First-principles data

* thortveitite (scandium disilicate), neutral Sc vacancy defect, scandium chemical potential at its upper limit: r2SCAN E_f 15.26 eV
* MgS, Mg migration by the vacancy mechanism, rock-salt, charge -2: RPA+ on HSE06's orbitals (remark: not checked against measurements) migration energy for a single jump over the shortest distance (3.68 Å) 1.20 eV
* barium lanthanum boride Ba2LaB18 (space group P4/mmm), (001) facet, Ba termination above B, 4 B, B and Ba and, on the other side, B termination above 4 B, B and La: r2SCAN mean surface excess energy per unit area 2.31 J m-2, mean tensile surface stress averaged over in-plane directions -0.7 N/m
* zinc oxide, complex of H at an interstitial site and an In atom occupying a Zn lattice site: HSE06 net spin magnetic moment m_s at defect charge +2 0 μ_B, net spin magnetic moment m_s at defect charge 0 0 μ_B
* lanthanum yttrium oxide La3YO6 (space group R-3), (21-34) facet, LaO termination above LaO and La2Y2O8, from the bulk band edges: r2SCAN EA 0.43 eV
* LuNi0.25Rh0.75O3 (space group P21/c), random alloy: r2SCAN+U enthalpy of formation -2.51 eV/atom
* silver nickel rhodium fluoride Ag2NiRhF8 (space group P2/m), (001) facet, half a plane of Ag termination above 2 F: r2SCAN magnetic moment within the atomic spheres of the uppermost Ni atoms 1.55 μ_B
* Co3Ga intermetallic (space group Fm-3m), (111) facet, Co termination above Co and Co: r2SCAN vacuum work function 4.43 eV
* alpha-TeO2 (space group P41212), Sb on Te's site: r2SCAN with HSE06 band edges (0/1−) level relative to the valence band maximum 1.22 eV, (0/1−) level's depth below the conduction band minimum 2.94 eV
* nickel palladium germanide NiPdGe (space group P4/nmm), (101) facet, Pd termination above Ni: r2SCAN direction-averaged surface stress (tensile positive) -0.3 N/m
* ThRhGa (space group P-62m), dilute Sn solute: r2SCAN (remark: it replaces Ga; with a chemical potential of -0.87 eV for the replaced atom) solution energy relative to the elemental solute -0.82 eV
* wurtz-stannite AgCd2GaS4: r2SCAN formation energy relative to the convex hull 0.0 meV/atom, cohesive energy 3.18 eV/atom, mass per unit volume 4.69 g/cm^3; vs experiment: density = 4.7557 g/cm³ (orthorhombic, X-ray density)
* In2GeS4 (space group Pnma), N atom occupying a S lattice site, 4c position, (x, y, z) = (0.09, 0.25, 0.45): r2SCAN with HSE06 band edges number of unpaired electrons in the +1 charge state 0.00, number of unpaired electrons in the 0 charge state 1, number of unpaired electrons in the -1 charge state 0.00
* β-gallium nitride, Si atom occupying a N lattice site, in the growth regime where the defect forms most readily: r2SCAN with HSE06 band edges midgap formation energy 6.50 eV
* cubic gadolinium oxide: r2SCAN enthalpy of formation -3.72 eV/atom; vs experiment: formation enthalpy = -1819.6 kJ/mol (298.15 K)
* cesium tin selenide CsSnSe3 (space group P-1), As atom occupying a Se lattice site, crystallographic site 2i, (x, y, z) = (0.19, 0.62, 0.61): r2SCAN+rVV10 with HSE06 band edges number of unpaired electrons in the +1 charge state 0.00, number of unpaired electrons in the 0 charge state 1, number of unpaired electrons in the -1 charge state 0.00